DFT results

Compound; Space group; Method; Remark; Average volume per atom [Å³/atom]
La2NiZn; Amm2; AM05; -; 23.5
trigonal BaCoSiO6; P312; LDA; "not the ground state; doubtful"; 12.4